Calculated properties

4H-SiC, point defect Fe_i, 4H polytype, charge 0, spin 1, about C3v symmetry, nucleus: C with 4 Si at 1.81 to 1.96 Å and 1 Fe at 2.05 Å, 2.05 Å from the atom with the most spin, mean of 3 alike; PBEsol on HSE06 geometries; isotropic HFCC for ¹³C -0.61 MHz; dipolar ¹³C hyperfine coupling constant T (A∥ = a_iso + 2T) 2.15 MHz; N↑ − N↓ in the atom's Voronoi cell 0.031 electrons